formula	symmetry	case	method	remark	total spin moment per cell [μB]	highest spin moment of any atom [μB]
copper(I) tetracyanoborate	No. 215	manganese replacing copper (Mn_Cu), 1 of 4 replaced	PBEsol	-	4	3.034
SrMn₂F₆	No. 162	neutral lithium interstitial defect (Liᵢ), cell size N_atoms = 27	r2SCAN	doubtful: the moment doesn't fit the electron count, so bands are partly filled on this k-mesh	30.56	4.447
anatase TiO2	I41/amd	Y substituting for Ti, 1 in 18	LDA	-	0.999	0.150
MgCdZnSe₃	No. 156	phosphorus replacing selenium (P_Se) (next to 1 Cd and 3 Mg), 1 of 12 replaced	PBEsol	doubtful: the moment doesn't fit the electron count, so bands are partly filled on this k-mesh	0.591	0.203
rhombohedral Ba₂BiTaO₆	-	iridium replacing tantalum (Ir_Ta), 1 of 4 replaced	GAM	-	1.999	1.153
Pb₂SnSTe₂	No. 156	bromine replacing tellurium (Br_Te) (next to 6 Pb), 1 of 8 replaced	TASK	doubtful	0.000	0.000
Ga₆AlP₅As₂	No. 8	neutral arsenic vacancy (V_As) (site 2 of 2), cell size N_atoms = 42	PBEsol	doubtful	0.193	0.027
Cd₄Se₃Te	No. 156	bismuth replacing selenium (Bi_Se) (site 1 of 6), 1 of 18 replaced	AM05	doubtful	0.393	0.145
Mg₃Nb₆O₁₁	No. 164	copper replacing magnesium (Cu_Mg) (4-fold site), 1 of 6 replaced	PBEsol	doubtful	0.350	0.063
SiO2	P1	V substituting for Si (site 2 of 4), 1 in 16	MS-B86bl	-	1	0.947
Rb₂CdNiF₆	No. 225	neutral cadmium-on-nickel antisite (Cd_Ni), cell size N_atoms = 40	MS-B86bl	not the ground state	5.999	1.741
Ag₂FeSnSe₄	No. 31	antimony replacing tin (Sb_Sn), 1 of 4 replaced	r2SCAN	doubtful: the moment doesn't fit the electron count, so bands are partly filled on this k-mesh	0.855	3.454
NiAs-type magnesium telluride	No. 194	chromium replacing magnesium (Cr_Mg), 1 of 24 replaced	rMS-RPBEl	-	4.001	3.825
TaVO5	P4/nmm	neutral V vacancy, 28-atom cell	r2SCAN	-	5	0.964
CsK₂Br₃	No. 164	sulfur replacing bromine (S_Br) (next to 6 K), 1 of 12 replaced	vdW-DF-cx	-	1	0.918
BeCd₃O₄	No. 31	copper replacing cadmium (Cu_Cd) (site 2 of 2), 1 of 12 replaced	r2SCAN	-	1	0.661
stannite CFTS	-	manganese replacing copper (Mn_Cu), 1 of 8 replaced	BEEF-vdW	not the ground state	20	4.228
γ-nickel orthosilicate	-	tin replacing nickel (Sn_Ni), 1 of 8 replaced	PBEsol	-	12.04	1.504
barium titanate	No. 20	yttrium replacing barium (Y_Ba) (site 1 of 2), 1 of 6 replaced	SOGGA	doubtful: the moment doesn't fit the electron count, so bands are partly filled on this k-mesh	0.827	0.307
Pb₃Hf₂SnO₉	No. 156	gold replacing lead (Au_Pb) (site 3 of 3), 1 of 9 replaced	r²SCAN+rVV10	-	1	0.381
InGa₇P₂As₆	No. 35	neutral arsenic vacancy (V_As) (site 2 of 3), cell size N_atoms = 32	r2SCAN	doubtful	0.333	0.040
LaPtI	-	tellurium replacing iodine (Te_I) in a sheet, 1 of 8 replaced	MGGAC	-	0.999	0.071
SrI2-type europium(II) iodide	-	tellurium replacing iodine (Te_I) (3-fold site), 1 of 16 replaced	PBEsol	-	55	6.882
BeZn₂S₃	No. 44	copper replacing beryllium (Cu_Be), 1 of 5 replaced	r2SCAN	-	1	0.401